Computed values

bare Mo(110), ordered monolayer of the phosphonic acid C11H25O4P (R-PO(OH)2 → RPO3H* + ½ H2, R = 11-hydroxyundecyl), 4.09 molecules per nm², 2 per cell / rev-vdW-DF2 (remark: not checked against measurements) / average reaction energy per adsorbate (uncoated surface and gas as reference, negative = favourable): -3.65 eV / energy change per unit area on reaction of the gas with the uncoated surface (negative if energy is released): -14.9 eV/nm² / bare-substrate work function: 4.83 eV
Cl-terminated α-cristobalite SiO₂(101) (4.9 Cl nm⁻²), etch step (*O)3SiCl + HF(g) → (*O)3SiF + HCl(g) (HF replacing Cl), simulation cell of 1.63 nm² / r²SCAN+rVV10 / slab HOMO energy vs. vacuum before the reaction step: -8.57 eV / E_LUMO (slab, before reaction, vs. vacuum): -1.77 eV / change in outward dipole moment per cell from the initial surface to the transition state: 0.11 e Å
orthorhombic TiSi₂ [No. 70], randomly placed interstitial O atoms, defect-to-lattice-site ratio 2.9:100 / DFT (PBEsol) (remark: the interstitials may not be on their most stable site) / typical nearest-neighbour O–O separation: 4.60 angstrom / typical distance d(O–Ti) to the closest Ti atom: 2.21 angstrom / typical distance d(O–Si) to the closest Si atom: 1.69 angstrom / typical nearest-neighbour Ti–Ti separation: 3.16 angstrom / typical distance d(Ti–Si) to the closest Si atom: 2.54 angstrom / typical nearest-neighbour Si–Si separation: 2.51 angstrom
zinc-blende SiGe, fluorine in an interstitial position, ordered alloy, ground-state structure in each charge state / hybrid DFT (HSE06) (remark: the same atoms are lower as another defect; not checked against measurements) / lowest of the three principal elastic dipole components, charge +1, Fermi level pinned to the VBM (positive = lattice dilation): 4.3 eV / intermediate principal double-force moment of the defect (elastic dipole, positive = expansive), charge +1, Fermi level at the top of the valence band: 4.3 eV / largest principal value of the elastic dipole tensor in charge state +1 with the Fermi level at the VBM (positive for lattice expansion): 17.2 eV
β-Si₃N₄ (0001) surface with NH₂ and NH densities of 6.0 and 6.0 nm⁻², respectively, reaction N-SiH3* + NH3 + NH3 → N-SiH2(NH2)* + H2 + NH3 (co-reactant's ligand exchange; following N-H* + SiH3(NiPr2) → N-SiH3* + HNiPr2; the grafted Si is bonded to one NH of the surface), A = 1.50 nm² per surface cell / transition-state theory on ωB97M-V//r²SCAN+rVV10 (remark: r2SCAN+rVV10 missed its lab check on barriers) / base-10 logarithm of the rate constant (s⁻¹) at 100 °C, with the adsorbed state as the initial state: -7.9 / base-10 logarithm of the rate constant (s⁻¹) at 200 °C, with the adsorbed state as the initial state: -4.4 / base-10 logarithm of the rate constant (s⁻¹) at 300 °C, with the adsorbed state as the initial state: -2.1 / base-10 logarithm of the rate constant (s⁻¹) at 400 °C, with the adsorbed state as the initial state: -0.5
conversion of adsorbed CH₃C(CH₂)C(CH₂)CH₂ and adsorbed oxygen into adsorbed CH₃C(CH)C(CH₂)CH₂ and adsorbed OH on Ru(101̄5) / harmonic transition-state theory on RPBE//rev-vdW-DF2 / log₁₀(k1/s⁻¹), forward step, per site with θ = 1 for each adsorbed reactant, T = 200 °C: -5.7 / log₁₀(k1/s⁻¹), forward step, per site with θ = 1 for each adsorbed reactant, T = 300 °C: -2.4 / log₁₀(k1/s⁻¹), forward step, per site with θ = 1 for each adsorbed reactant, T = 400 °C: -0.1 / log10 kb (s⁻¹ per site, unit coverages) at 300 °C: -0.5
amorphous indium gallium oxide with an atomic In:Ga ratio of 3:1, O atom (bonded to 2 In and 2 Ga; 3.53 Å from the defect) at interstitial H (charge -1; as a hydroxyl; nearest metals In at 2.4 Å, In at 2.5 Å, In at 2.6 Å, Ga at 2.9 Å and In at 2.9 Å) / DFT (r2SCAN) (remark: not checked against measurements; a learned potential made the glass; it may ionize in a larger cell; metals trap two of the electrons, and in HSE06 such forms are almost never as stable as charge +1; without the cell's charged background, about 0.2 eV higher per unit of positive charge; with the core hole its sign may differ) / initial-state ΔBE(O 1s) vs. the O mean in the defect-free film: 0.56 eV / ΔEB(O 1s, initial state) with respect to the same site in the defect-free cell: 0.14 eV
reaction hfac* + HI* → Hhfac* + I* on Rh(111), Hhfac: hexafluoroacetylacetone (enol), hfac: hexafluoroacetylacetonate / RPBE//rev-vdW-DF2 (remark: not checked against measurements) / ΔE_rxn (species adsorbed separately): -1.82 eV
the gas-phase ion-pair formation e⁻ + HfCl4(OH2) → HfCl4⁻ + H2O⁺ + e⁻ / B2GP-PLYP-D3(BJ)//ωB97X-D3(BJ) (remark: not checked against measurements) / thermochemical threshold Eth(0 K): 12.05 eV
amorphous HfO2 with 6.7 OH per nm², after replacing 3.3 OH per nm² by Br, 1.20 nm² cell / r²SCAN+rVV10 (remark: a rebuilt layer, which a real surface needn't reach; one patch of a glass that a learned potential made) / mean atoms-in-molecules (AIM) charge by Bader partitioning for added Br with Hf coordination number 1: -0.69 e / d(Br-Hf), mean for added Br bonded to 1 Hf: 2.712 angstrom
monoclinic InAl₇N₈ [No. 8], substitutional molybdenum impurity at the indium site, alloy with ordered site occupancies / DD-RSH-CAM / zero-phonon line for electron capture in charge state +2: 3.25 eV / relaxation energy E_rel (electron capture, initial charge +2): 0.79 eV / average phonon energy for electron capture in charge state +2: 97 meV / Huang–Rhys factor S (lower bound, electron capture, q = +2): 8.1 / classical barrier for nonradiative electron capture in the +2 charge state: 1.92 eV / emission peak energy for radiative electron capture in charge state +2: 2.46 eV
gaseous IrO2Cl2, name: dichlorodioxoiridium / B2GP-PLYP-D3(BJ)//ωB97X-D3(BJ) (remark: not checked against measurements; the double hybrid and the other functionals disagree; spin-contaminated) / VIE: 9.14 eV
SiH₄ adsorbate on the Si termination of CoSi₂(111) with an existing CH₂CHCH₂ adlayer (6.3 CH₂CHCH₂ nm⁻²), in-plane cell area 1.12 nm² / rev-vdW-DF2 (remark: the surface itself rearranges; the search may have missed a lower arrangement of the layer) / adsorbate net charge from Bader charge analysis: 0.00 e / adsorbate-induced work function change: 0.03 eV / harmonic ν_max of the adsorbate: 2187 cm⁻¹
h-BN, substitutional phosphorus impurity at the nitrogen site / hybrid DFT (HSE06) / 0–0 transition energy for hole capture starting from charge state -1: 4.91 eV / reorganization energy for hole capture by the q = -1 defect: 0.63 eV / average phonon energy ⟨ħω⟩ for hole trapping at a defect of charge -1: 84 meV / lower bound on the HR factor for hole capture at charge -1: 7.5 / classical barrier for nonradiative hole capture in charge state -1: 7.21 eV / vertical emission energy for radiative hole capture by the -1 state: 4.27 eV
clean NiAl(110), etch step HCl(g) → Cl (on 1 Al and 2 Ni) + H (on 1 Al and 1 Ni) (HCl breaking its H-Cl bond), surface area of 0.92 nm² per cell / transition-state theory on rev-vdW-DF2//r²SCAN+rVV10 (remark: not checked against measurements) / log10 of the rate of passing over the activation barrier in s⁻¹ per available site, gas reactant at 1 Torr, 250 °C: 4.9 / log10 of the rate of passing over the activation barrier in s⁻¹ per available site, gas reactant at 1 Torr, 600 °C: 4.4 / base-10 logarithm of the forward rate constant in s⁻¹ at 25 °C, with the adsorbed state as the initial state: 11.2 / base-10 logarithm of the forward rate constant in s⁻¹ at 250 °C, with the adsorbed state as the initial state: 11.5
clean Cu₂O(111) surface, ordered monolayer of the carboxylic acid C3H6O2 (R-COOH → RCOO* + H*, R = ethyl, H* on a surface anion), 3.23 molecules/nm², 1 per cell / r²SCAN+rVV10 on rev-vdW-DF2 geometries (remark: not checked against measurements; a non-stoichiometric surface may be more stable; protons moved, so the layer isn't quite the equation's product; includes a rearrangement of the surface) / average reaction energy per adsorbate (uncoated surface and gas as reference, negative = favourable): -1.78 eV